Task: estimate the r2SCAN+rVV10 result for the band of the torsion of CH3 bonded to N (mixed with the In-N stretch of N bonded to two C and In; skeletal bend at N bonded to two C and In; one mode per cell) at the reacting site after the step SiMe3(NMe2) → SiMe3* + NMe2* on bare InAs(110) (A_cell = 1.6 nm²) (remark: the product may have lower forms).
Answer: harm. freq. 308 1/cm and harmonic frequency ω of the deuterated analog (D for H) 271 1/cm

Task: estimate the rev-vdW-DF2 result for an ordered monolayer of the thiol C11H22S (R-SH → RS* + H*, R = undec-10-enyl, H* on a surface anion) on pristine m-HfO2(001) (remark: not checked against measurements; the surface may rebuild to a lower form; a small difference, which magnifies errors; at one density or more, includes a rearrangement of the surface).
Answer: incremental reaction energy per added molecule (2.53 → 3.79 nm⁻², negative if exothermic) -2.3 eV

Task: estimate the LDA on r2SCAN+rVV10 geometries result for a free-standing (0001) film of 6 cation layers cut from wurtzite (P63mc) GaN (2×2 cell, with 3 × (OH⁻ added on the positive face and H⁺ added on the negative face) per 35 Å² cell) (remark: not checked against measurements).
Answer: surface formation energy (mean of both faces, relative to the crystal and free H2O at 0 K) 0.16 J/m^2 and energy relative to bulk wurtzite (P63mc) and isolated H2O at 0 K 29.4 meV per cation

Task: estimate the DFT (r2SCAN) result for an O atom (bonded to 2 Ga and 1 Zn; 3.43 Å from the defect) at an O vacancy (charge 0; the missing O was bonded to 1 In and 3 Ga; nearest metals Ga at 1.4 Å, In at 2.0 Å, Ga at 2.3 Å, Ga at 2.6 Å and Ga at 3.5 Å) in amorphous indium gallium zinc oxide with an atomic ratio of In:Ga:Zn = 1:2:1 (remark: not checked against measurements; a learned potential made the glass; with the core hole its sign may differ).
Answer: initial-state oxygen 1s core-electron binding energy minus its mean value in the film without defects 0.08 eV and O 1s binding energy shift without final-state effects, relative to the same atom in the absence of the defect -0.36 eV

Q: What does r2SCAN ΔSCF give for a Zn atom (with a share of the trapped electrons; neighbours O at 1.92, 2.05 and 2.29 Å; nearest metal Ga at 2.33 Å; 4.18 Å from the defect) at interstitial H (charge -1; as a hydroxyl; nearest metals Zn at 2.4 Å, Zn at 2.4 Å, Zn at 2.5 Å, Zn at 2.6 Å and Ga at 2.7 Å) in a-Ga-Zn-O (cation ratio Ga:Zn = 1:1) (remark: not checked against measurements; a learned potential made the glass; metals trap two of the electrons; includes a lasting rearrangement of the glass; without the cell's charged background, about 0.2 eV higher per unit of positive charge)?
A: The Zn 2p chemical shift in binding energy, referenced to the average of all Zn sites in the defect-free film is -0.09 eV.

Task: estimate the DFT (r2SCAN) result for yttrium diffusion via vacancies in intermetallic Ni2Al3 (#164) (replacing aluminum, with an aluminum-site vacancy as its partner) (remark: not checked against measurements; the host rearranges differently round the pair and the lone vacancy).
Answer: vacancy–solute binding energy, positive for attraction 2.22 eV

Q: What does RPBE give for a single Ag adatom at an A step (with a square microfacet) of Ru(0001) (remark: the same calculation in r2SCAN+rVV10 missed its lab check on barriers)?
A: The migration barrier on the upper terrace, by hopping is 0.064 eV, the edge-diffusion activation barrier at the lower step edge (hop mechanism) is 0.227 eV, the energy barrier for an adatom at the upper step edge to hop down to the lower terrace is 0.278 eV and the ES barrier for descent by hopping, E_saddle(step) − E_saddle(terrace) is 0.231 eV.

Task: estimate the DFT (r2SCAN) result for Re_Mo–H_i in 2H-MoS2 (#194) (2H phase, experimental lattice parameters, 0 charge state, Cs symmetry).
Answer: bond length r(H–S) in the defect centre 1.393 Å and net spin magnetic moment 0 μ_B

Q: What does HSE06 (relaxed in HSE06) give for interstitial H in amorphous InGaZnO4 (cooled at 270 K/ps) (Fermi level at the conduction band minimum, against ½H2) (remark: a learned potential made the glass; the activation energy is too high, to judge by measurements)?
A: The standard deviation across samples of the minimum formation energy plus long-range diffusion barrier, charge +1 is 0.16 eV.

Q: What does r2SCAN+rVV10 give for a shorted capacitor of wurtzite AlN (0001) between Pt(111) electrodes (8 cation planes thick, fcc Pt strained to fit the film, abrupt single-domain model, with 2/3 N added for each outermost cation at its top interface, polarized away from the top interface) (remark: not checked against measurements; an electrode reconstructed)?
A: The out-of-plane polarization at the film center normalized to the bulk value is 99 %.

Q: What does DFT (r2SCAN) give for hafnium boride (HfB2) (#191) (AlB2 structure, under uniaxial tensile stress along [0001])?
A: The transverse strain along [2-1-10] at 30% tensile strain is -3.0 %, the transverse strain along [2-1-10] at 32.5% tensile strain is -3.1 %, the transverse strain along [2-1-10] at 35% tensile strain is -3.2 %, the transverse strain along [2-1-10] at 37.5% tensile strain is -3.3 % and the transverse strain along [2-1-10] at 40% tensile strain is -3.4 %.

Task: estimate the rev-vdW-DF2//r2SCAN+rVV10 result for the reaction H* + H* → H2(g) (recombinative desorption) at neighbouring atoms of two dimers in one row (Ge-H and Ge-H) on strained Ge(001)-2x1:H (−1.5% in-plane, negative for compression) (lateral cell area of 2.48 nm²) (remark: not checked against measurements).
Answer: net reaction energy to the desorbed, separated products 1.17 eV, energy change of reaction up to the adsorbed products 1.31 eV and energy of desorption of the gaseous product -0.14 eV

Task: estimate the harmonic transition-state theory on optB88-vdW//rev-vdW-DF2 result for the reaction SiHI3* → SiI3* + H* on Mo/Si-terminated tetragonal MoSi2(110) (remark: the same calculation in rev-vdW-DF2 missed its lab check on barriers; it probably has a faster way to split).
Answer: log₁₀ of the forward rate constant kf (s⁻¹) at 200 °C 7.4, log₁₀ of the forward rate constant kf (s⁻¹) at 300 °C 8.4, log₁₀ of the forward rate constant kf (s⁻¹) at 400 °C 9.2, log10 of the reverse rate coefficient in s⁻¹ per surface site at 300 °C, for unit coverages of the reacting species 6.8 and reactive sticking coefficient at 300 °C (log10) 0.0

Q: What does rev-vdW-DF2 give for HF* → F* + H* on IrAl(110) (Al/Ir-terminated) with 11.7 F/nm² preadsorbed (lateral cell area: 1.02 nm²) (remark: this method missed its lab check on clean surfaces' barriers; the surface itself rearranges; the layer rearranges into a lower form than its reference; the layer has a lower arrangement that the search missed; counts from the reactant's rearranged layer; the top may be too high, as its layer is in a higher form than the reactant's; may include a further rebuilding of the surface)?
A: The activation energy from the adsorbed reactant is 0.64 eV.

Q: What does r2SCAN+rVV10 give for layered hexagonal (held flat) AlN with Mg on 16.7% of the cation sites and Hf on 16.7% of the cation sites (clamped to the wurtzite phase's (0001) plane at +3% biaxial strain, one quasi-random Al32Mg8Hf8N48 cell)?
A: The crystal volume per cation-sublattice site is 21.03 Å³, the lattice parameter ratio c/a is 1.312 and the mean in-plane stress (tensile positive) is -9.8 GPa.

Task: estimate the DFT (r2SCAN) result for a substitutional magnesium impurity at the Σ5 (210)[001] symmetric tilt grain boundary in face-centered cubic copper (one Mg per 0.14 nm² of grain boundary, 0 K tensile test along the boundary normal without Poisson contraction, 30-site bicrystal, smallest width 3.6 Å, boundary separation 12 Å, strain referenced to the pristine bicrystal length, tensile positive).
Answer: normal stress under 0% tensile strain -6.3 GPa, normal stress under 3% tensile strain -0.7 GPa, normal stress under 6% tensile strain 4.1 GPa, normal stress under 9% tensile strain 8.2 GPa, normal stress under 12% tensile strain 11.3 GPa and normal stress under 15% tensile strain 12.7 GPa